DFT results

r²SCAN predicts that Pt<sub>4</sub>Rh<sub>5</sub> [I4/mmm] has a volume per atom of 14.5 Å³/atom. MACE-MPA-0 (machine-learned potential) gives LuY<sub>4</sub>Sb<sub>5</sub> [I4/m] (remark: without LO-TO splitting) a highest optical phonon frequency at Γ of 159 cm-1. r2SCAN+D3(BJ) predicts that ordered ZrS<sub>1.5</sub>Se<sub>0.5</sub> [Fmm2] has a bulk modulus B of 102 GPa. HSE gives Ni<sub>3</sub>TiSiGe [P-6m2] (under an applied pressure of 6 GPa) a N(E) within ~0.2 eV of E<sub>F</sub> of 0.366 states/eV per atom. r2SCAN+rVV10 gives InNi2Al [P4/mmm] an E<sub>f</sub> of -0.39 eV/atom. DFT-LDA predicts that Al<sub>3</sub>InP<sub>3</sub>Sb [Pmm2] (uniaxial [001] strain of +2%) (remark: doubtful) has a m<sub>h</sub>* (harmonic average over directions) of 0.234 m_0. HSE predicts that AlFe<sub>2</sub>Nb [P4/mmm] (remark: without LO-TO splitting) has a highest optical phonon frequency at Γ of 409 cm-1. vdW-DF3-opt2 predicts that 1T-NbSe<sub>2</sub> has an elastic modulus C<sub>13</sub> of 16.85 GPa, an elastic modulus C<sub>33</sub> of 51.07 GPa, an elastic modulus C<sub>44</sub> of 19.36 GPa and a ν<sub>H</sub> of 0.213.